Simulation summary

| compound | symmetry | functional | remark | energy per atom referenced to the P4/mmm atomic arrangement [meV per atom] |
|---|---|---|---|---|
| TiZr3N4 | No. 74 | LAK | doubtful: it includes the strain energy of another functional's geometry | 0.449 |